Simulation summary

HISS run on GdSi (Pnma), (010) surface, 3.8 Å film finished: calculated electronic band gap = 0.2 eV
PBEsol+DMFT run on ZrNi4P2 (P42/mnm) finished: largest long-lived d-shell local moment in the paramagnetic state = 0.081 μB, max. d-shell μ_inst = 0.995 μB, ratio of the quasiparticle effective mass to the band mass = 1.294
r2SCAN run on YPd4P2 (P42/mnm), neutral Y interstitial, 28-atom cell, from the pure elements (remark: doubtful: the cell, or its vacuum, may be too small for this result) finished: formation enthalpy = 3.5 eV
PET-MAD-S 1.6 (machine-learned potential) run on MgScS2 (#166) (remark: without LO-TO splitting) finished: highest optical phonon frequency at Γ = 318 1/cm
LDA run on Sc2Se3 (#15), neutral V_Sc (site 1 of 2), 30-atom cell finished: calculated largest energy gap near the Fermi level = 0.620 eV, calculated HOMO-LUMO gap = 0.000 eV [measured: undoped Sc2Se3 (Fddd): band gap 2.13 eV]
PBEsol run on NbReS2Te2 (Imm2) finished: formation energy = -0.6 eV/atom
r²SCAN+SOC run on Hf2Al (#140), Si_Al, 12.5% Si finished: D(E) averaged from about 0.4 eV below to about 0.4 eV above EF = 0.924 states/eV per atom
r2SCAN run on CuHg2BSe4 (I-4), Zn substituting for B, 1 in 5 finished: substitution energy E_sub = -1.0 eV